CoFe (Pm-3m), under [111] uniaxial tensile stress; GGA-PBEsol (remark: past the first instability in PBEsol); true tensile stress σ at ε = 35%: 29.8 GPa
amorphous oxide of In and Ga in the atomic ratio 1:2, O atom (bonded to 1 In and 2 Ga; 3.65 Å from the defect) at an O vacancy (charge +2; the missing O was bonded to 1 In and 2 Ga; nearest metals Ga at 1.8 Å, In at 2.1 Å, Ga at 2.6 Å, Ga at 3.2 Å and In at 3.3 Å); r²SCAN (remark: such values missed their lab check; a learned potential made the glass; includes a lasting rearrangement of the glass); ¹⁷O C_Q: 5.10 MHz; ηQ: 0.55
OH/H-terminated Si(100)-(2×1) (one of each per dimer, all OH on the same side of the dimer row), band of the N-C stretch of CH2 bonded to C and N (mixed with the C-C stretch of CH3 bonded to C; the lower in wavenumber of 2 such; one mode per cell) at the reacting site after the step O-H* + Hf(NEtMe)4 → O-Hf(NEtMe)3* + HNEtMe, cell area 1.2 nm²; rev-vdW-DF2 (remark: the product may have lower forms); harmonic frequency: 855 cm^-1
bare Cu(111), C atom (bonded to 3 H and Al) of intact adsorbed AlMeCl2, coverage 1.14 per nm²; PBEsol ΔSCF on r2SCAN+rVV10 geometries (remark: its lab check passed, but had no case like this); BE(C 1s) relative to the Fermi edge with single-line experimental calibration: 283.10 eV
α-cristobalite SiO2(101) with a single-silanol surface concentration of 4.9 × 10¹⁴ cm⁻², reaction In-O-H* + InMe3 → In-O-InMe2* + CH4 (next cycle's ligand exchange; following O-H* + InMe3 → O-InMe2* + CH4 and then O-InMe2* + H2O → O-InMe(OH)* + CH4 and then O-InMe(OH)* + H2O → O-In(OH)2* + CH4; the grafted In is bonded to one O and one OH of the surface), 1.63 nm² supercell; rev-vdW-DF2//r2SCAN+rVV10 (remark: r2SCAN+rVV10 missed its lab check on barriers; other bonds change too; the reference surface relaxed to a lower form; the starting fragment isn't quite the equation's); reverse activation barrier Ea,r with respect to the adsorbed products: 1.95 eV
fluorinated α-Al2O3 (0001) surface with an F coverage of 15.3 nm⁻², ligand transfer F* + BI3 → I* + BFI2, which hands I to a top Al atom (originally bonded to 3 O and 3 F), 1.37 nm² surface cell; r2SCAN+rVV10 (remark: not checked against measurements; a surface atom is also pulled from its site); reaction energy before product desorption, relative to the separated reactants: 1.71 eV
OH-terminated amorphous HfO2 (6.7 OH nm⁻²), surface Hf atom (bonded to 6 O, and to I of the adsorbate; 3.2 Å below the adsorbate-free surface's top heavy atom) beside reacted SiI4 (split into I3Si (on O) and I (on Hf)), adsorbate coverage of 0.84 per nm²; r2SCAN on r2SCAN+rVV10 geometries (remark: one small patch, and a learned potential made the glass; other products may be lower); Hf Bader charge (ground state): 2.60 e; final-state Bader charge of Hf, including the core-hole charge: 2.69 e
GaN, (As_{N} + Mn_{Ga}) complex, charge +1, spin 3/2, about Cs symmetry, nucleus: N with 1 Mn at 1.90 Å and 3 Ga at 1.98 Å, 1.9 Å from the atom with the most spin; HSE; net p-electron spin within the atom's projector augmented-wave sphere: -0.089 electrons
tetragonal (P42/nmc) ZrO2 with Si on 3.12% of the cation sites and Ti on 3.12% of the cation sites, stress-free, one quasi-random Zr30SiTiO64 cell; LDA (remark: not checked against measurements); computed energy band gap (counting any defect levels): 3.24 eV
anatase TiO2(001) following replacement of oxygen by fluorine on the bare surface, 5.5 O/nm² removed and 2 F added per O, reaction O(surface) + 2 HF(g) → 2 F(surface) + H2O(g), 1.28 nm² surface cell; RPBE//r2SCAN+rVV10 (remark: not checked against measurements; the starting surface has a lower form); mean ΔE_rxn from zero up to this coverage: -1.50 eV; mean energy of reaction for raising the coverage from 3.1 per nm² to this value: -0.80 eV
amorphous InGaZnO_x (In/Ga/Zn molar ratio 1/4/1), 15 O atoms (those within 4 Å of the defect) at an O vacancy holding one H (charge +1; as H on metal; the missing O was bonded to 1 In, 1 Ga and 1 Zn; nearest metals Ga at 1.9 Å, In at 2.1 Å, Zn at 2.2 Å, Ga at 3.5 Å and Zn at 3.6 Å); r²SCAN (remark: not checked against measurements; a learned potential made the glass; without the cell's charged background, about 0.2 eV higher per unit of positive charge); average initial-state O 1s BE shift vs. the same atoms in the defect-free cell: 0.19 eV
wurtzite AlN (P63mc), Sb on N's site, net spin 0 μB at charge 0 and 1 μB at charge -1; r²SCAN (remark: one charge would lose its carrier to a band; such energies were too low in their lab check); vertical defect-to-conduction-band transition energy, initial charge -1: 1.29 eV; vertical emission energy for radiative capture of a hole by the defect in charge state -1: 3.61 eV